At the r²SCAN level, YAs<sub>3</sub>O<sub>9</sub> (space group Cc, monoclinic) shows a compression modulus of 30 GPa.